1. HfFeIrAl (F-43m): TM E_form -0.75 eV atom⁻¹
2. Ti₃MoSi₂ (P4/mmm): mBEEF E_form -0.40 eV atom⁻¹